formula	space group	system	theory	remark	result
low-density a-InGaZnO4 (ρ = 5.24 g/cm³)	-	Zn atom (bonded to 3 O; 3.35 Å from the defect) at interstitial H (charge +1; as a hydroxyl; nearest metals In at 2.6 Å, Zn at 2.7 Å, Zn at 2.7 Å, Zn at 2.7 Å and Ga at 3.3 Å)	LAK on r²SCAN geometries	such values missed their lab check; a learned potential made the glass	⁶⁷Zn C_Q 53.3 MHz
Si	Fd-3m	in tension along [210], other stresses relaxed	r2SCAN	-	[001] lateral strain at a longitudinal tensile strain of 1% -0.3 %; [001] lateral strain at a longitudinal tensile strain of 2.5% -0.8 %; [001] lateral strain at a longitudinal tensile strain of 5% -1.6 %; [001] lateral strain at a longitudinal tensile strain of 7.5% -2.3 %; [001] lateral strain at a longitudinal tensile strain of 10% -3.2 %; [001] lateral strain at a longitudinal tensile strain of 12.5% -4.2 %
iPrOH adsorbed on α-cristobalite SiO2(101) with 4.9 Si-CH3 per nm²	-	coverage 0.61 per nm², intact	RPBE-D3//r²SCAN+rVV10	not checked against measurements	binding energy to the surface (negative if bound) -0.44 eV
non-crystalline silicon oxycarbide containing 9 atom % C but no H (simulation cell Si42C10O64)	-	one H2O molecule	rev-vdW-DF2 on r²SCAN+rVV10 geometries	not checked against measurements; the glass is a bond-switching model; for the intact gas, which may also react with the glass; in some cells the gas only turns or shifts at the saddle, or the top is approximate, as no saddle converged	gas permeation barrier, taken as the maximum insertion energy along the easiest path through the glass with respect to the free gas (median of 5 supercells) 0.15 eV; diffusion energy barrier ΔE_diff (top of the easiest pathway through the glass, with the lowest-energy site as zero), median value for 5 cells 0.91 eV